Calculated properties

Crystal & Symmetry & Theory & Thermoelastic relaxation strength Δ$_{TE}$ (HSE06, T = 300 K) [parts per thousand] \\
\hline
Mg4Si6O6N6Te & P-43m & derived from first-order quasi-harmonic phonons in HSE06 (with r²SCAN's k-mesh correction) & 2.20 \\
ZnAg$_2$SiS$_4$ & Pc & derived from first-order quasi-harmonic phonons in HSE06 (with r²SCAN's k-mesh correction) & 11.06 \\
SiPN$_3$ & Pna2$_1$ & derived from first-order quasi-harmonic phonons in HSE06 (with r²SCAN's k-mesh correction) & 0.16 \\